Calculated properties

formula	space group	theory	result	measured
Be2BaSi2O7	Pnma, #62	DFT (r2SCAN)	energy above hull 0.0 meV/atom; cohesive energy 6.39 eV/atom; density 4.01 g/cm³	Be2BaSi2O7 (barylite, orthorhombic): density = 4.07 g/cm³
Mn4InGaC2	P-6m2	DFT (r2SCAN)	largest spin moment within a sphere 2.46 μB; mean spin splitting in the top 1 eV of filled states 0.024 eV; mean spin splitting in the bottom 1 eV of empty states 0.023 eV; largest spin polarisation of a current 0.0 %; best other order less best altermagnet 12 meV per magnetic atom	-